Pd6Au5As in Cmmm; DFT (r2SCAN); formation energy -0.2 eV per atom
YCu$_4$Al$_2$ in I4/mmm, #139; DFT (r2SCAN); formation energy -0.4 eV per atom
In$_5$P$_3$S$_3$ in Pmm2, #25; r²SCAN+rVV10; formation energy -0.5 eV per atom
chalcopyrite BeSiAs$_2$; DFT (r2SCAN); formation energy -0.3 eV per atom
Rh$_2$ZnSi in Fm$\bar{3}$m, #225; DFT (r2SCAN); formation energy -0.7 eV per atom
TiV$_3$C$_4$ in Pm$\bar{3}$m, #221; DFT (r2SCAN); formation energy -0.6 eV per atom
FeSbTe in P2$_1$/c, #14; DFT (r2SCAN); formation energy 0.0 eV per atom
MoZnAl2 in I-4m2; DFT (r2SCAN); formation energy -0.3 eV per atom
hcp yttrium; DFT (r2SCAN); formation energy 0.0 eV per atom
TaGe2 in P6222; r²SCAN+rVV10; formation energy -0.2 eV per atom
RuSi$_2$ in Cmce, #64; DFT (r2SCAN); formation energy -0.6 eV per atom; vs observed: RuSi2 (phase not stated): formation enthalpy = -16 kcal/mol (298 K)
La$_2$ZrO$_5$ in Pnma, #62; DFT (r2SCAN); formation energy -3.7 eV per atom
Mn3Fe3Ga2 in Pmmm; DFT (r2SCAN); formation energy -0.1 eV per atom
Mg$_2$PN$_3$ in Cmc2$_1$, #36; DFT (r2SCAN); formation energy -1.1 eV per atom
ScGa in Cmcm, #63; DFT (r2SCAN); formation energy -0.7 eV per atom
ZrVGe in I4/mmm; DFT (r2SCAN); formation energy -0.8 eV per atom
Sr$_4$OS$_3$ in Pmn2$_1$, #31; DFT (r2SCAN); formation energy -2.4 eV per atom
La$_2$Ni$_4$ZnGe$_3$ in P$\bar{4}$m2, #115; DFT (r2SCAN); formation energy -0.6 eV per atom
Bi2Ti2O7 in Fd-3m; DFT (r2SCAN); formation energy -2.4 eV per atom
Nb$_2$CP in P6$_3$/mmc, #194; DFT (PBEsol); formation energy -0.9 eV per atom
Zr$_5$Ir$_3$ in P6$_3$/mcm, #193; DFT (r2SCAN); formation energy -0.8 eV per atom
Sr$_3$Ga$_2$O$_6$ in I4/mmm, #139; DFT (r2SCAN); formation energy -2.6 eV per atom
Pd13Au3 in Amm2; DFT (r2SCAN); formation energy 0.0 eV per atom
Ti$_3$V$_2$Ge$_3$ in P6$_3$/mcm, #193; DFT (r2SCAN); formation energy -0.7 eV per atom
fcc iron in Fm$\bar{3}$m, #225; DFT (r2SCAN); formation energy 0.1 eV per atom
PrPd2As2 in I4/mmm; DFT (PBEsol); formation energy -0.9 eV per atom
zinc-blende cadmium selenide; r²SCAN+rVV10; formation energy -0.7 eV per atom; vs observed: CdSe (P63mc): formation enthalpy = -144.8 kJ/mol
dihafnium nitride (Hf$_2$N) in P4$_2$/mnm, #136; DFT (r2SCAN); formation energy -1.4 eV per atom
ScCu2 in I4/mmm; DFT (r2SCAN); formation energy -0.2 eV per atom
Nb3Fe8Al in P3m1; DFT (r2SCAN); formation energy -0.1 eV per atom
B-type scandium oxide; DFT (r2SCAN); formation energy -3.8 eV per atom; vs observed: Sc2O3 (Ia-3): formation enthalpy = -1906.7 kJ/mol, or -3.9523 eV/atom (298 K)
VGe in P2$_1$3, #198; DFT (r2SCAN); formation energy -0.3 eV per atom